First-principles data

[r²SCAN] TiAl2 (Cmmm), +6.75% shear strain between [100] and [001]: density of states within about 0.2 eV of the Fermi level = 0.401 states/eV per atom, energy relative to the unstrained cell = 23.62 meV/atom, shear stress = 7.207 GPa
[r2SCAN+SOC] TiNb5Sb2 (P-4m2): density of states within about 0.2 eV of the Fermi level = 0.918 states/eV per atom
[GGA-PBEsol] Rh2Ni2AsP (P4mm): density of states within about 0.2 eV of the Fermi level = 0.151 states/eV per atom, shear modulus (Hill average) = 83.06 GPa, Young's modulus (Hill average) = 222.6 GPa, elastic constant C11 = 300.1 GPa, elastic constant C12 = 186.3 GPa, elastic constant C13 = 179.8 GPa
[DFT-LDA] rhombohedral V6C3N (R3, #146): density of states within about 0.2 eV of the Fermi level = 0.678 states/eV per atom
[rev-vdW-DF2] rhombohedral Sc2GeTe (R-3m, #166): density of states within about 0.2 eV of the Fermi level = 0.189 states/eV per atom, mean Fermi velocity = 5.656 10⁵ m/s
[AM05] hexagonal CaSc3 (P-6m2, #187): density of states within about 0.2 eV of the Fermi level = 1.828 states/eV per atom, mean Fermi velocity = 1.248 10⁵ m/s
[AM05] rhombohedral La2NiGa (R3m, #160): density of states within about 0.2 eV of the Fermi level = 0.941 states/eV per atom, mean Fermi velocity = 2.825 10⁵ m/s
[GGA-PBEsol] tetragonal BaCdGaGe2 (I-4m2, #119): density of states within about 0.2 eV of the Fermi level = 0.446 states/eV per atom, elastic constant C11 = 60.05 GPa, elastic constant C12 = 44.03 GPa, elastic constant C13 = 55.27 GPa, elastic constant C33 = 44.91 GPa, elastic constant C44 = -3.24 GPa
[r²SCAN] cubic W3In (Pm-3n, #223): density of states within about 0.2 eV of the Fermi level = 0.415 states/eV per atom
[revTPSS] hexagonal W2GaC (P63/mmc, #194): density of states within about 0.2 eV of the Fermi level = 0.542 states/eV per atom
[AM05] tetragonal ZrVAg (P4/nmm, #129), at 7.5 GPa: density of states within about 0.2 eV of the Fermi level = 0.758 states/eV per atom
[vdW-DF3-opt2] trigonal TiMoSi3C5 (P3m1, #156), -1% biaxial strain in the (0001) plane: density of states within about 0.2 eV of the Fermi level = 0.332 states/eV per atom, energy relative to the unstrained cell = 3.171 meV/atom, mean in-plane stress, positive in tension = -4.346 GPa
[GGA-PBEsol] orthorhombic LaScNi2 (Amm2, #38): density of states within about 0.2 eV of the Fermi level = 0.728 states/eV per atom, mean Fermi velocity = 3.415 10⁵ m/s, shear modulus (Hill average) = 27.23 GPa, Young's modulus (Hill average) = 73.17 GPa, Drude plasma energy (mean over directions) = 3.757 eV, resistivity times mean free path, ρλ (mean over directions) = 14.10 10⁻¹⁶ Ω m²
[DFT-LDA] Ru3CN2 (Amm2): density of states within about 0.2 eV of the Fermi level = 0.643 states/eV per atom
[GGA-PBEsol] cubic VCr2 (Fd-3m, #227), on the lattice of NbCr2: density of states within about 0.2 eV of the Fermi level = 1.484 states/eV per atom, largest spin moment on one atom = 0.000 μB
[HSE] monoclinic ZnAu2Al (Cm, #8): density of states within about 0.2 eV of the Fermi level = 0.188 states/eV per atom, mean Fermi velocity = 12.35 10⁵ m/s
[optB86b-vdW] NbVC (P4/nmm): density of states within about 0.2 eV of the Fermi level = 0.442 states/eV per atom
[HSE] monoclinic CoPt2Ni (P2/m, #10), -1.2% biaxial strain in the (001) plane: density of states within about 0.2 eV of the Fermi level = 0.274 states/eV per atom, spin polarisation near the Fermi level = -1.11 %, largest spin moment on one atom = 2.243 μB, energy relative to the unstrained cell = 5.631 meV/atom, mean in-plane stress, positive in tension = -5.645 GPa
[HSE] rhombohedral V2AuC (R-3m, #166): density of states within about 0.2 eV of the Fermi level = 0.464 states/eV per atom, mean Fermi velocity = 4.270 10⁵ m/s
[HSE12s] trigonal CuAs (P-3m1, #164): density of states within about 0.2 eV of the Fermi level = 0.315 states/eV per atom, mean Fermi velocity = 8.926 10⁵ m/s
[WC] Au, +3% uniaxial strain along [001], other dimensions held: density of states within about 0.2 eV of the Fermi level = 0.294 states/eV per atom, mean Fermi velocity = 13.13 10⁵ m/s, Drude plasma energy (mean over directions) = 8.739 eV, Drude plasma energy (in the basal plane) = 8.741 eV, Drude plasma energy (along c) = 8.736 eV, resistivity times mean free path, ρλ (mean over directions) = 8.558 10⁻¹⁶ Ω m² [experiment: unstrained Au (Fm-3m): plasma energy 9.01 eV (unscreened Drude value), plasma energy 9.02 eV (Drude fit to measurements, epsilon infinity taken as 1), plasma energy 9 eV]
[PBEsol+SOC] NbRhCo4 (F-43m): density of states within about 0.2 eV of the Fermi level = 1.558 states/eV per atom, largest spin moment on one atom = 1.422 μB, largest orbital moment on one atom, in size = 0.076 μB
[r²SCAN] cubic MgScCuZn (F-43m, #216): density of states within about 0.2 eV of the Fermi level = 0.502 states/eV per atom, mean Fermi velocity = 5.622 10⁵ m/s
[r²SCAN] tetragonal NbMoCu2Al4 (P-4m2, #115): density of states within about 0.2 eV of the Fermi level = 0.636 states/eV per atom
[r²SCAN] trigonal Ru3Cu2Ag (P3m1, #156): density of states within about 0.2 eV of the Fermi level = 0.858 states/eV per atom, spin polarisation near the Fermi level = -5.18 %, largest spin moment on one atom = 1.090 μB, Drude plasma energy (mean over directions) = 6.192 eV, Drude plasma energy (in the basal plane) = 6.871 eV, Drude plasma energy (along c) = 4.538 eV
[HSE12] NbGa (Cmmm): density of states within about 0.2 eV of the Fermi level = 0.341 states/eV per atom, mean Fermi velocity = 6.834 10⁵ m/s
[r²SCAN] hexagonal La2AgCd3 (P-6m2, #187): density of states within about 0.2 eV of the Fermi level = 0.710 states/eV per atom, Drude plasma energy (mean over directions) = 3.556 eV, Drude plasma energy (in the basal plane) = 3.292 eV, Drude plasma energy (along c) = 4.032 eV, resistivity times mean free path, ρλ (mean over directions) = 17.52 10⁻¹⁶ Ω m², resistivity times mean free path, ρλ (in the basal plane) = 21.40 10⁻¹⁶ Ω m²
[BLYP] orthorhombic Ba2Au3Pb (Pmm2, #25), on the lattice of Ba2Au3Ge: density of states within about 0.2 eV of the Fermi level = 0.569 states/eV per atom
[GGA-PBEsol] tetragonal HfPd6Zn (P4/mmm, #123): density of states within about 0.2 eV of the Fermi level = 0.804 states/eV per atom
[r2SCAN+rVV10] Ni3In2Se2 shandite, -2.25% biaxial strain in the (11-20) plane, other dimensions held: density of states within about 0.2 eV of the Fermi level = 0.479 states/eV per atom, energy relative to the unstrained cell = 11.90 meV/atom, mean in-plane stress, positive in tension = -5.355 GPa
[HSE] orthorhombic Ta4CN3 (Pmm2, #25): density of states within about 0.2 eV of the Fermi level = 0.344 states/eV per atom
[GGA-PBEsol] Ca2IrPtN2 (Pmmm): density of states within about 0.2 eV of the Fermi level = 0.298 states/eV per atom, shear modulus (Hill average) = 58.67 GPa, Young's modulus (Hill average) = 151.9 GPa, Drude plasma energy (mean over directions) = 5.393 eV, resistivity times mean free path, ρλ (mean over directions) = 13.76 10⁻¹⁶ Ω m², Poisson's ratio (Hill average) = 0.294